intermetallic WRh₂Co [Ama2] by HSE => calculated bandgap 0.00 eV